Formula & Symmetry & Theory & Remark & Formation energy [eV atom⁻¹] & experiment \\
\hline
In1 S2 Sc1 & R3m & r2SCAN meta-GGA & - & -1.5 & - \\
Mg3 Se4 Te2 Zn3 & P3m1 & PET-OMAD-S+D3(BJ) (machine-learned potential) & - & -0.7 & - \\
MgAg2GeTe4 & I-42m & AM05 & - & -0.2 & - \\
As2 F6 H8 Ti1 & P$\bar{3}$m1 & SG4 & doubtful: it includes the strain energy of another functional's geometry & -1.2 & - \\
Al5 Co1 Ni3 Pt1 & I4/mmm & r2SCAN meta-GGA & - & -0.7 & - \\
Hf1 Te2 & P6$_3$/mmc & RPA@r2SCAN & - & -0.8 & - \\
Al4ZrGeO10 & Amm2 & SevenNet-l3i5 (machine-learned potential) & - & -2.8 & - \\
Pb1 Se1 Ti1 & P4/nmm & r2SCAN meta-GGA & - & -0.4 & - \\
W2Cu5Pt7Ni2 & I-42m & optB88-vdW & doubtful: it includes the strain energy of another functional's geometry & -0.1 & - \\
Nb1 Pt5 Zn2 & I4/mmm & RPA@r2SCAN & - & -0.7 & - \\
Hf1 Re1 Se4 & Cmmm & r2SCAN+rVV10 & doubtful: it includes the strain energy of another functional's geometry & -0.6 & - \\
F8 In1 Na5 & R$\bar{3}$m & r2SCAN meta-GGA & - & -2.9 & - \\
MgTiO3 & P4mm & MS2 & - & -2.9 & MgTiO3 (R-3): formation enthalpy -1572.6 kJ/mol (298.15 K, solution calorimetry) \\
Au1 Se3 Sr1 Y1 & Cmcm & PET-OMAD-S (machine-learned potential) & - & -1.5 & - \\
Mg4 Pb3 S6 Se1 & R3m & DFT (PBEsol) & - & -0.9 & - \\
ordered In$_{0.5}$Al$_{0.5}$Ni & P4/mmm & HSE06 hybrid DFT & - & -0.5 & - \\
Ba4 Hf3 Te10 & I4/mmm & DFT (PBEsol) & - & -1.1 & - \\
Pd1 Zn4 & Immm & r2SCAN meta-GGA & - & -0.2 & - \\
In2 Rb1 Se4 Tl1 & P$\bar{6}$m2 & rSCAN & - & -0.8 & - \\
Au1 Mg1 Sb1 & P6$_3$/mmc & DFT (PBEsol) & - & -0.2 & - \\
Al1 As4 In4 P1 & Imm2 & PET-OMAD-S (machine-learned potential) & - & -0.2 & - \\
Cl1 F1 H4 Rb6 & C2/m & PET-MAD-S 1.6 (machine-learned potential) & - & -1.0 & - \\
Fe2 K1 S2 & I4/mmm & r2SCAN meta-GGA & - & -0.6 & - \\
Ga2Al4N3As3 & Cm & HSE06 hybrid DFT & doubtful: it includes the strain energy of another functional's geometry & -0.5 & - \\
Ag1 Pd2 Sb1 & P4/mmm & RPA@r2SCAN & doubtful: it includes the strain energy of another functional's geometry & -0.3 & - \\
Al1 Co1 Pt1 Ti1 & P4$_2$22 & r2SCAN meta-GGA & - & -0.7 & - \\
Al4 Rh1 Ru3 & Cmmm & DFT (PBEsol) & - & -0.8 & - \\
C2 Pb1 Si7 & Cm & DFT-LDA & doubtful: it includes the strain energy of another functional's geometry & 0.4 & - \\
Ba2 O6 Sr1 W1 & C2/m & HSE06 hybrid DFT & - & -2.8 & - \\
Ca4 Mg1 S1 Te4 & Immm & HSE06 hybrid DFT & - & -1.7 & - \\
V2Sn3S6Se4 & P3m1 & MACE-MPA-0 (machine-learned potential) & doubtful: it includes the strain energy of another functional's geometry & -0.5 & - \\
Cu2 Mg1 S1 Se3 Si1 & Cm & HSE06 hybrid DFT & - & -0.7 & - \\